Sr-doped polar orthorhombic (Pca2_1) ZrO2 with Sr on 3.12% of cation sites, compensating vacancies on 1.56% and uncompensated vacancies on 3.12% of the O sites, zero stress, single Zr31SrO61 SQS, single domain, axis 1 ∥ long axis, axis 3 ∥ P (fluorite reference); HSE06 (remark: not checked against measurements); stiffness matrix element C44: 81 GPa; stiffness matrix element C55: 71 GPa; stiffness matrix element C66: 103 GPa
polar orthorhombic ZrO2 (space group Pca2_1) with 6.25% of the cations replaced by Sc and 3.12% by W, zero stress, single Zr29Sc2WO64 SQS, single domain, axis 1 ∥ long axis, axis 3 ∥ P (fluorite reference); HSE06 (remark: not checked against measurements); stiffness matrix element C44: 87 GPa; stiffness matrix element C55: 75 GPa; stiffness matrix element C66: 116 GPa
polar orthorhombic Hf0.5Zr0.5O2 (space group Pca2_1) with 6.25% of the cations replaced by Sc and 6.25% by P, zero stress, single Hf14Zr14Sc2P2O64 SQS, single domain, axis 1 ∥ long axis, axis 3 ∥ P (fluorite reference); PBEsol (remark: not checked against measurements; linear only in small strains); stiffness matrix element C44: 77 GPa; stiffness matrix element C55: 67 GPa; stiffness matrix element C66: 101 GPa
polar orthorhombic ZrO2 (space group Pca2_1) with 6.25% of the cations replaced by Ca and 6.25% by Mo, zero stress, single Zr28Ca2Mo2O64 SQS, single domain, axis 1 ∥ long axis, axis 3 ∥ P (fluorite reference); HSE06 (remark: not checked against measurements); stiffness matrix element C44: 73 GPa; stiffness matrix element C55: 51 GPa; stiffness matrix element C66: 90 GPa
Tb-substituted polar orthorhombic ZrO2 with Tb on 12.5% of cation sites and 3.12% of the O sites vacant to compensate it, zero stress, single Zr28Tb4O62 SQS, single domain, axis 1 ∥ long axis, axis 3 ∥ P (fluorite reference); LDA (remark: not checked against measurements; a more distorted form of the stress-free polar phase is lower); stiffness matrix element C44: 66 GPa; stiffness matrix element C55: 66 GPa; stiffness matrix element C66: 98 GPa
polar orthorhombic HfO2 (space group Pca2_1) with 12.5% of the cations replaced by Sc and 6.25% by W, zero stress, single Hf26Sc4W2O64 SQS, single domain, axis 1 ∥ long axis, axis 3 ∥ P (fluorite reference); r²SCAN+rVV10 (remark: not checked against measurements); stiffness matrix element C44: 93 GPa; stiffness matrix element C55: 87 GPa; stiffness matrix element C66: 126 GPa